Simulation summary

Crystal	Symmetry	Case	Theory	Formation energy [eV per atom]	measured
Ba2CaSnTe4	P2/m	-	r²SCAN	-1.56	-
Fe2SiB2	P4/mbm, no. 127	-	r²SCAN	-0.11	-
Tl5GaS4	Pmmn	-	r2SCAN+rVV10	-0.51	-
Ag5Cu3Pt8	R-3m, no. 166	-	r2SCAN+rVV10	-0.08	-
Al4SbAs3	P-43m	-	r2SCANh	-0.54	-
silver(II) sulfate	P21/m, no. 11	-	r²SCAN	-1.00	-
VNaRb2Se4	Fddd, no. 70	-	r2SCAN+rVV10	-1.18	-
ordered K0.75Na0.25CuSe	P4mm, no. 99	-	optB86b-vdW	-0.62	-
Sn8ZnSr7O24	P-4m2, no. 115	-	r2SCANh	-2.36	-
Ni8Si16H	Imm2, no. 44	NM calculation	r²SCAN	-0.26	-
Ba12HgPt5O18	C2/m	no spin	HSE06	-2.01	-
LiBiO3	Pnna	-	HSE06	-1.16	-
NbNaO2	P-6m2, no. 187	-	r²SCAN	-2.45	-
Hf4Pb2C3	P-6m2	-	r²SCAN	-0.80	-
CaCu5-type Cu5La	P6/mmm, no. 191	-	r²SCAN	-0.14	formation enthalpy = -75.7 kJ/mol (298 K)
Nb3Sc11O24	P1, no. 1	-	r²SCAN	-3.61	-